Task: estimate the HSE06 result for the Mg_{Ga}–Li_{Ga} complex in gallium mononitride (charge -1, spin 1, about Cs symmetry, nucleus: N with 2 Ga at 1.92 Å, 1 Mg at 2.04 Å and 1 Li at 2.19 Å, with the most spin).
Answer: ¹⁴N A-tensor eigenvalue of smallest magnitude -5.72 MHz, principal component of A(¹⁴N) with the second-largest magnitude -6.58 MHz, largest-magnitude principal value of the ¹⁴N hyperfine tensor 48.2 MHz and core contribution to A_iso(¹⁴N) -18.6 MHz

Task: estimate the rev-vdW-DF2 result for chd adsorbed on Ru(0001) precovered with 2.5 acac per nm² (1.59 nm² cell, acac: acetylacetonate, chd: 1,3-cyclohexadiene).
Answer: closest C(ads)–Ru(surf) contact 2.13 Å, closest H(ads)–Ru(surf) contact 1.78 Å, maximum C-C bond length within the adsorbate 1.53 Å and d(C–H) in the adsorbate 1.25 Å

Q: What does optB88-vdW//rev-vdW-DF2 give for SiH3CH3* → SiH2CH3* + H* on Ni/Si-terminated NiSi(111) with 1.3 iPr-amd per nm² (1.54 nm² cell, iPr-amd: N,N'-diisopropylacetamidinate) (remark: the same calculation in rev-vdW-DF2 missed its lab check on clean surfaces' barriers; an adsorbed state may be short-lived; only an estimate, as no saddle converged)?
A: The activation energy (Ea) relative to the adsorbed reactant state is 0.41 eV.

Q: What does HSE06 give for Te_{O} in m-hafnium(IV) oxide (charge -1, spin 1/2, on the O site with 3 Hf at a mean 2.08 Å, about C1 symmetry, nucleus: Hf with 7 O at 2.05 to 2.24 Å, 3.45 Å from the atom with the most spin) (remark: hardly checked against measurements for such a metal; the orbital term is left out, and may be large; the isotropic part lacks core polarization)?
A: The ¹⁷⁷Hf principal hyperfine coupling constant (smallest in magnitude) is 8.08 MHz, the ¹⁷⁷Hf principal hyperfine coupling constant (middle by magnitude) is 8.83 MHz and the largest-magnitude principal value of the ¹⁷⁷Hf hyperfine tensor is 9.12 MHz.